Computed values

Q: What does r2SCAN give for Fe2Sb3Te (Pm)?
A: The free-carrier plasma frequency is 2.62 eV, the v_F,rms is 4.46 ×10⁵ m/s, the product of electrical resistivity ρ and carrier mean free path λ is 34.1 ×10⁻¹⁶ Ω m², the minimum plasma frequency is 1.48 eV, the ħω_p (max) is 3.99 eV and the product of resistivity and electron mean free path along the most favourable axis is 15.4 ×10⁻¹⁶ Ω m².

Q: What does HSE06 give for TlBaPb2Cl8 (Pmmm)?
A: The magnitude of the largest Tl magnetic moment within atomic spheres is 0.33 μ_B.

Q: What does r2SCAN give for KPt4B4 (I4/m)?
A: The reflectivity (450 nm) is 51 %, the reflectivity (550 nm) is 47 %, the reflectivity (633 nm) is 43 % and the reflectivity (650 nm) is 44 %.

Q: What does r2SCAN give for Mn3Rh4Cu (Pmmm)?
A: The nearest-neighbour bond length d(Mn–Rh) is 2.58 Å and the nearest-neighbour bond length d(Rh–Cu) is 2.59 Å.

Q: What does r2SCAN give for TaNb2C2 (R-3m)?
A: The real part ε_1 of the complex permittivity for 633 nm light is -0.14 and the dielectric loss factor ε″ at 633 nm wavelength is 21.

Q: What does r2SCAN give for As2O3 (P21)?
A: The r2SCAN-calculated gap in the absence of spin-orbit effects is 3.81 eV.
Measurements on As2O3 (phase not stated) find a band gap of 4.0 eV (approximate value).

Task: estimate the r²SCAN+rVV10 result for K3As2Te4 (C2/c).
Answer: calculated band gap E_g 0.00 eV

Task: estimate the r2SCAN result for SrPt5Ge2 (Immm).
Answer: heat of formation -0.67 eV atom⁻¹

Q: What does r²SCAN+rVV10 shifted to the HSE06 gap give for C20H18N4 (P-1)?
A: The refractive index extrapolated to infinite wavelength is 1.87, the high-frequency dielectric constant ε_∞ is 3.48, the 589 nm refractive index is 1.98, the static electronic birefringence is 0.594, the refractive-index anisotropy at 589 nm is 0.807 and the E_onset (direct absorption, α = 1/μm) is 2.88 eV.

Q: What does r²SCAN+rVV10 give for Cs2NaSbS4 (Fddd)?
A: The heat of formation is -0.99 eV atom⁻¹.

Task: estimate the r2SCAN result for HfZrC2 (P4/mmm) (remark: metallic, and in good metals electrons carry most of the heat).
Answer: κ_e (Wiedemann–Franz, 300 K) 44 W/m·K, B/G 1.30, longitudinal sound velocity 7.11 km/s, transverse sound velocity 4.39 km/s, average sound velocity 4.84 km/s, Debye temperature 616 K and κ_L,min 1.6 W/m·K

Q: What does r²SCAN+rVV10 give for UH4C8O6 (P-1)?
A: The energy above the convex hull is 165 meV/atom, the cohesive energy is 5.94 eV atom⁻¹, the theoretical density is 3.31 g cm⁻³ and the formation energy per atom including spin-orbit coupling is -0.989 eV atom⁻¹.